InGaZnO4 (space group P2/m), Sn on Ga's site next to a vacancy of Ga, with its cations ordered, net spin 1 μB at charge -1 and 0 μB at charge -2 | DFT (r2SCAN) (remark: one charge is never the lowest (negative U)) | mass-weighted displacement ΔQ between the charge states (-1/-2): 1.32 amu^½ Å | largest displacement of an atom between the charge states (-1/-2): 0.10 Å